First-principles data

PBE+D3 predicts that a P dopant on a Se site (P_Se) in tetradymite-type Sb2SeTe2 in R-3m (under -0.8% of biaxial strain in the (0001) plane (on the ordered crystal's own axes), 1 in 7) has a theoretical gap between the highest occupied and lowest unoccupied levels of 0.000 eV.
PBE gives Si16Ge15S in R3m a theoretical gap between the highest occupied and lowest unoccupied levels of 0.000 eV.
PBEsol predicts that a Cd dopant on an In site (Cd_In) (site 2 of 3) in TlIn3N4 in P3m1 (1 in 12) has a theoretical gap between the highest occupied and lowest unoccupied levels of 0.000 eV.
WC predicts that In3NP2 in P3m1 has a theoretical gap between the highest occupied and lowest unoccupied levels of 0.000 eV.